Computed values

I substituting for Se (site 5 of 5) in Zr2Sn3S5Se5 [P3m1] (1 in 15) was studied in r2SCAN+D3(BJ) (remark: doubtful), where its net magnetic moment of the simulation cell (spin only) equals 0.464 μB and its largest on-site spin moment equals 0.084 μB.